Computed values

Q: What does HSE give for monoclinic FeTa2S6 (Cm, monoclinic)?
A: The computed layer band gap is 2.03 eV.

Task: estimate the r2SCAN+rVV10 with HSE06 band edges result for a Sb dopant on a Te site in hexagonal cadmium telluride (remark: further charges may be stable).
Answer: unpaired electrons (charge 0) 1 and unpaired electrons (charge -1) 0.00

Q: What does r²SCAN give for the monoclinic Sr2Bi2O2Se3(010) surface (C2/m, monoclinic) (Se (out of Sr2Bi2O2Se3) termination above Sr2Bi2O2Se2 (out of Sr2Bi2O2Se3) and Sr2Bi2O2Se3)?
A: The empty surface states below conduction bottom is 0.12 eV and the tensile surface stress averaged over directions is 0.0 N/m.

Q: What does r2SCAN with HSE06 band edges give for a Zn dopant on a Cu site in chalcopyrite-type CuPN2 (host decomposition products as atomic reservoirs)?
A: The formation energy with Fermi level at valence band top (charge +1) is -0.20 eV and the formation energy with Fermi level at valence band top (charge 0) is 3.03 eV.

Task: estimate the r2SCAN+rVV10 result for a random alloy of GexSn1−xTe (x = 0.756) (Fm-3m, cubic) (remark: The cell didn't keep the structure that is given, since the atoms of one kind of site moved 0.16 Å together, so its values are those of a distorted form).
Answer: formation energy -0.09 eV/atom

Q: What does r2SCAN with HSE06 band edges give for a Mn dopant on a Ga site in orthorhombic Ga5P3Se3 (Pmm2, orthorhombic) (at (x, y, z) = (0, 0.34, 0.01), Wyckoff 2g)?
A: The unpaired electrons (charge 0) is 4 and the unpaired electrons (charge -1) is 5.

Task: estimate the HSE result for a Nb dopant on a Mo site in scheelite-type calcium molybdate (remark: further charges may be stable).
Answer: transition level above valence band (+1/-1) 1.46 eV and transition level below conduction band (+1/-1) 3.61 eV

Q: What does r²SCAN give for a pair made of a N antisite on the B site and a H interstitial in h-boron nitride?
A: The transition level above valence band (+1/0) is 1.76 eV.